Compound, System, Method, Remark, Result
Ti(0001) with subsurface interstitial Cl, "energetically most favourable site up to 2.15 Å into the slab, at 1.9 Cl atoms per square nanometre", RPBE on rescaled rev-vdW-DF2 geometries, "the same calculation in rev-vdW-DF2 missed its lab check on pure metals; magnetic, but relaxed without spin", Cl absorption energy relative to gas-phase HCl − ½ H2 (negative = exothermic) 1.01 eV; energy relative to adsorbed Cl 3.43 eV
amorphous InGaO_x (In/Ga = 1/1), "Ga atom (neighbours O at 1.83, 1.86, 1.86 and 1.89 Å; nearest metal Ga at 3.16 Å; 3.61 Å from the defect) at interstitial H (charge +1; as a hydroxyl; nearest metals Ga at 2.5 Å, In at 2.7 Å, In at 2.7 Å, Ga at 2.8 Å and In at 3.1 Å)", LAK ΔSCF on r2SCAN geometries, "not checked against measurements; a learned potential made the glass; without the cell's charged background, about 0.2 eV higher per unit of positive charge", ΔBE(Ga 2p) relative to the Ga mean in the defect-free film 0.22 eV